{"formula": "cubic ordered In0.75Al0.25As", "sg": "#215", "case": "molybdenum at the aluminum position (Mo_Al), ordered alloy", "xc": "DD-RSH-CAM", "highest stable charge q [e]": 1, "lowest thermodynamically stable charge state [e]": 0.00}
{"formula": "β-silicon nitride", "sg": "#176", "case": "titanium–vacancy defect pair (Ti_Si–V_N), charge 0, spin 1/2, on the N site with 3 Si at a mean 1.73 Å, about Cs symmetry, nucleus: Ti with 4 N at 1.91 to 2.75 Å, part of the defect and with the most spin", "xc": "HSE06", "N↑ − N↓ in the atom's Voronoi cell [electrons]": 0.629, "site-projected net spin of s character (PAW sphere) [electrons]": 0.006, "Np↑ − Np↓ in the atom's PAW sphere [electrons]": 0.011, "atomic d spin population ρd (PAW sphere) [electrons]": 0.554}
{"formula": "unimolecular decomposition of GeOBr2(g) to GeOBr(g) and Br(g)", "xc": "CCSD(T)//ωB97X-D3(BJ)", "remark": "not checked against measurements", "ΔE_diss(0 K) [eV]": 2.76}
{"formula": "a Ge dangling bond (backed by two Si and one Ge) near the interface of SiO2 on relaxed Si0.5Ge0.5(001)", "case": "0.9 Å into the Si0.5Ge0.5 from interface 1", "xc": "r²SCAN", "remark": "one site in one model; the same calculation in HSE06 failed its lab check on Si and SiC", "thermodynamic charge transition level ε(0/-1) referenced to the Si0.5Ge0.5 valence band maximum [eV]": 0.09}
{"formula": "gas-phase dissociation LaH(vinyl)2 → La(vinyl)2 + H", "xc": "B2GP-PLYP-D3(BJ)//ωB97X-D3(BJ)", "remark": "not checked against measurements", "ΔE_diss(0 K) [eV]": 2.86}
{"formula": "amorphous oxide with a metal composition of In:Ga:Zn = 4:2:3", "case": "O atom (bonded to 2 In and 2 Zn; 3.64 Å from the defect) at interstitial H (charge +1; as a hydroxyl; nearest metals Zn at 2.5 Å, In at 2.6 Å, Ga at 2.6 Å, In at 3.3 Å and Ga at 3.4 Å)", "xc": "LAK on r2SCAN geometries", "remark": "such values missed their lab check; a learned potential made the glass; includes a lasting rearrangement of the glass", "NQCC C_Q for ¹⁷O [MHz]": -2.43}
{"formula": "CoSi2(111) (bare, Si-Co-Si termination)", "case": "surface Si atom (bonded to 3 Co and 3 Si, and to C of the adsorbate; level with the adsorbate-free surface's top heavy atom; one of 2 alike) beside reacted AlEt3 (split into C2H5Al (on Co and Si) and 2 × C2H5 (on Si)), adsorbate coverage of 0.91 per nm²", "xc": "PBEsol ΔSCF on r2SCAN+rVV10 geometries", "remark": "its lab check passed, but had no case like this; other products may be lower", "Fermi-referenced Si 2p3/2 XPS binding energy calibrated to a single measured peak [eV]": 99.25, "Si 2p3/2 CLS relative to the substrate component [eV]": -0.33}
{"formula": "AlMe2Cl adsorbate on pristine Au(111)", "case": "not dissociated, surface concentration 0.86E14 cm-2", "xc": "vdW-DF2", "remark": "the real surface's reconstruction is left out", "length of the shortest adsorbate-to-surface Al-Au bond [angstrom]": 2.86}
{"formula": "paired Y_Hf and V_O at the 180° DW on (010) in o-Hf0.5Zr0.5O2 (Pca2_1)", "case": "one defect pair of net charge +1 per 53 Å² of wall, located at (0, 0, 0) and (-0.25, -0.25, -0.25) of the non-polar parent cell, 3-coordinate oxygen site, cation species alternating plane by plane along c, tetragonal pattern conserved, polar layers in registry, oxygen remaining in its tetrahedral cation cage during wall motion", "xc": "PBEsol on r2SCAN+rVV10 geometries", "remark": "not checked against measurements", "domain-wall motion barrier without the defect, for the same wall area [eV]": 0.127}
{"formula": "amorphous Al2O3 surface at a coverage of 7.2 OH per nm²", "case": "P atom (bonded to 3 H, and to Al of the surface) of intact adsorbed PH3, adsorbate coverage of 0.90 per nm²", "xc": "HSE06 ΔSCF on r2SCAN+rVV10 geometries", "remark": "its lab check passed, but had no case like this; one small patch, and a learned potential made the glass; the surface is metastable, as it has a lower form", "P 2p3/2 core ionization energy (relative to the vacuum level of the surface with no adsorbate, calibrated using one experimental peak) [eV]": 137.18}
{"formula": "H at the symmetric tilt GB in hcp Ru with boundary plane (20-21) and tilt axis [1-210]", "case": "interstitial, 4.18 solute atoms/nm²", "xc": "r²SCAN", "min. H-Ru interatomic distance, d_min [angstrom]": 1.92, "net Bader charge of the H solute atom [e]": -0.21, "additional expansion perpendicular to the boundary plane vs. the clean boundary [angstrom]": 0.06}
{"formula": "N atom at an interstitial site inside a suspended 2H-WS2 monolayer", "xc": "r2SCAN+rVV10 + SOC", "remark": "the same atoms are lower as another defect; such values missed their lab check", "trap level Et − Ev (+/0) [eV]": -0.30, "donor ionization energy (+/0) [eV]": 2.01, "(+1/0) transition level referenced to vacuum [eV]": -6.03, "acceptor ionization energy (0/-) [eV]": 1.39, "trap depth Ec − Et (0/-) [eV]": 0.32, "(0/-1) transition level referenced to vacuum [eV]": -4.34}
{"formula": "amorphous In-Ga-Zn oxide (In:Ga:Zn = 2:2:1)", "case": "14 Zn atoms, defect-free, quenched sample 3", "xc": "r²SCAN", "remark": "not checked against measurements; a learned potential made the glass", "initial-state Zn 1s XPS shift (std. dev. over atoms) [eV]": 0.27, "minimum initial-state ΔBE(Zn 1s) referenced to the average BE [eV]": -0.46, "maximum initial-state Zn 1s binding-energy shift relative to the mean over these atoms [eV]": 0.63}
{"formula": "one Mg atom on free-standing pristine monolayer 1H-MoSe2", "xc": "rev-vdW-DF2 on r2SCAN+rVV10 geometries", "remark": "the same calculation in r2SCAN+rVV10 missed its lab check; the saddle is unconfirmed", "saddle-point energy for permeation relative to the free atom [eV]": 3.28}
{"formula": "α-cristobalite SiO2(101) with 4.9 Q³ silanols/nm²", "case": "Hf atom (in C3H11HfO3Si; bonded to 3 O, and to 2 O of the surface) of the adsorbed product of the step Hf-O-H* + SiMe3(NMe2) → Hf-O-SiMe3* + HNMe2 (earlier: HfCl4 binds at O-H and loses Cl as HCl, then H2O replaces the grafted group's Cl with OH, releasing HCl (three times)), adsorbate coverage of 0.61 per nm²", "xc": "r2SCAN ΔSCF on r2SCAN+rVV10 geometries", "remark": "not checked against measurements; the product may have lower forms; less sure for a transition metal in a compound", "ΔEB(Hf 4f7/2) relative to Hf bound to 4 Cl in HfCl4(g) [eV]": -1.66, "Hf 4f7/2 CLS in the initial-state approximation, relative to Hf bonded to 4 Cl in an isolated HfCl4 molecule [eV]": -1.40, "core-hole screening part of the Hf 4f7/2 CLS relative to Hf coordinated to 4 Cl in an isolated HfCl4 molecule [eV]": -0.26}
{"formula": "OH-covered Cu2O(100) (5.6 bridging OH per nm²), a model for native Cu oxide", "case": "reaction [C5H7O2]* + Hf(NMe2)4 → NMe2* + [C5H7O2]Hf(NMe2)3* (Hf(NMe2)4 = tetrakis(dimethylamido)hafnium) at a full inhibitor layer of acetylacetone (enol) (bound by Hacac + OH* → C5H7O2* + H2O; 2.8 per nm²), slab cell with a surface area of 1.43 nm²", "xc": "HSE06-D3(BJ)//r2SCAN+rVV10", "remark": "not checked against measurements; from a constrained structure, not a true saddle", "ETS relative to the separated reactants [eV]": 1.55, "ΔE‡ (from the adsorbed state) [eV]": 2.20}
{"formula": "the gas-phase dissociative ionization e⁻ + Mo(NtBu)2Me → Mo(NtBu)Me + NtBu⁺ (rearranged) + 2 e⁻", "xc": "r2SCAN-D4//ωB97X-D3(BJ)", "remark": "not checked against measurements; the double hybrid and the other functionals disagree", "Eth (thermochemical, 0 K) [eV]": 10.64}
{"formula": "polar orthorhombic (Pca21) HfO2 with La on 12.5% of the cation sites and W on 6.25% of the cation sites", "case": "stress-free, one quasi-random Hf26La4W2O64 cell", "xc": "PBEsol", "remark": "not checked against measurements", "B_VRH [GPa]": 179, "VRH shear modulus [GPa]": 84}
{"formula": "LiRuIn2", "sg": "Fm-3m", "xc": "r2SCAN + Boltzmann transport", "remark": "this method missed its lab check", "phonon-limited electrical resistivity at 295 K [μΩ cm]": 11.2, "phonon-limited electrical resistivity at 373 K [μΩ cm]": 14.4, "phonon-limited electrical resistivity at 673 K [μΩ cm]": 26.4}
{"formula": "gas-phase dissociation GeMe(NH2) → GeMe + NH2", "xc": "r2SCAN-D4//ωB97X-D3(BJ)", "remark": "not checked against measurements", "ΔE_diss(0 K) [eV]": 3.65}
{"formula": "substitutional Sn on the Ti site in amorphous Ti42C17N41", "case": "mean of the per-site values", "xc": "PBEsol on r2SCAN geometries", "remark": "not checked against measurements; a learned potential made the glass", "E_f of the substitutional defect relative to bulk Sn and bulk Ti [eV]": 5.36}
{"formula": "Hf(NMe2)4 adsorbed on fluorinated monoclinic ZrO2(-111), with 18.0 F per nm²", "case": "coverage 0.75 per nm², intact", "xc": "r2SCAN+rVV10", "remark": "not checked against measurements; the surface is metastable, as it has a lower form; a bond of the surface opens", "ΔE_ads (negative means binding) [eV]": -2.54}
{"formula": "the reaction CO2* → CO* + O* on Ni(111)", "xc": "rev-vdW-DF2", "remark": "this method missed its lab check", "activation energy from the adsorbed reactant [eV]": 0.49, "apparent activation energy relative to the gas-phase reactant [eV]": 0.33}
{"formula": "Sc-doped wurtzite GaN with Sc on 25% of cation sites", "case": "(0001) film, εxx = εyy = -3%, single SQS cell (Ga36Sc12N48)", "xc": "r2SCAN+rVV10", "Bader charge of Ga (average) [e]": 1.66, "Bader charge of Sc (average) [e]": 1.88, "Bader charge of N (average) [e]": -1.71}
{"formula": "m-hafnia", "case": "nitrogen–nitrogen defect pair (N_i–N_i), charge -1, spin 1/2, about Ci symmetry, nucleus: O with 4 Hf at 2.13 to 2.24 Å, 3.97 Å from the atom with the most spin, mean of 2 alike", "xc": "HSE06", "¹⁷O Fermi contact term [MHz]": -2.93, "¹⁷O anisotropic HFCC A_aniso (A∥ = A_iso + 2A_aniso) [MHz]": -1.12, "nuclear quadrupole coupling constant of ¹⁷O [MHz]": 0.57, "η": 0.72, "N↑ − N↓ in the atom's Voronoi cell [electrons]": 0.007, "Np↑ − Np↓ in the atom's PAW sphere [electrons]": 0.005}
{"formula": "C/O co-substituted wurtzite-type Al0.75Sc0.25N with anion fractions x_C = 2.08% and x_O = 2.08%", "case": "no applied stress, one SQS realization with cell contents Al36Sc12CN46O", "xc": "PBEsol", "remark": "not checked against measurements", "unit-cell parameter a [angstrom]": 3.236, "c lattice parameter [angstrom]": 4.961}
{"formula": "(111) surface of iridium with 25% of its fcc hollows occupied by oxygen in a 2×2 superstructure", "case": "C atom (in C2H5; bonded to 3 H and C; one of 2 alike) of reacted GaEt3 (split into C2H5Ga (on Ir and O), C2H5 (on O) and C2H5 (on Ir)), adsorbate coverage of 0.98 per nm²", "xc": "RPBE ΔSCF on r2SCAN+rVV10 geometries", "remark": "not checked against measurements; other products may be lower", "C 1s binding energy shift relative to C bonded to 3 H and C in gas-phase triethylgallium, after adding the work function of the adsorbate-free surface [eV]": -1.23}
{"formula": "gas-phase reaction [AlMe2I]2 → 2 AlMe2I", "xc": "ωB97M(2)//PBE0-D3(BJ)", "dissociation enthalpy ΔH at 298 K [kJ/mol]": 109.6}
{"formula": "anatase TiO2 with 3 Ga for Ti and 3 Ta for Ti in 8 formula units", "case": "one quasi-random cell, stress-free, space group P1", "xc": "r2SCAN+rVV10", "remark": "not checked against measurements", "shortest cell length [angstrom]": 3.756, "intermediate lattice parameter [angstrom]": 3.786, "longest lattice parameter [angstrom]": 10.275, "volume per f.u. [Å^3]": 36.52, "maximum deviation of the atoms from their ideal crystallographic positions [angstrom]": 0.65}
{"formula": "K atom dissolved interstitially in amorphous TaN", "case": "initial guess: largest voids, structure relaxed, mean across sites", "xc": "r²SCAN", "remark": "a learned potential made the glass", "Bader effective charge of K at its stable site, positive for electron loss [e]": 0.67, "Bader volume of K at its equilibrium site [Å^3]": 14.1, "magnetic moment of K at its equilibrium site [Bohr magnetons]": 0.0, "distance from K to its nearest neighbor at rest [angstrom]": 2.48}
{"formula": "helium–oxygen neutral-atom pair in isolation", "case": "lowest electronic state found, head-on collision, vs. center-of-mass energy", "xc": "scalar-relativistic PBE0", "remark": "not checked against measurements", "classical turning point at 1 eV [angstrom]": 1.502, "classical turning point at 3 eV [angstrom]": 0.952, "classical turning point at 10 eV [angstrom]": 0.679, "classical turning point at 30 eV [angstrom]": 0.525, "classical turning point at 100 eV [angstrom]": 0.3703, "classical turning point at 300 eV [angstrom]": 0.2402}
{"formula": "gaseous Rh(CO)(PMe3)⁺", "case": "singlet, cation of: carbonyl(trimethylphosphine)rhodium", "xc": "ωB97M-V//ωB97X-D3(BJ)", "electronic energy difference (triplet minus singlet) [eV]": 0.45}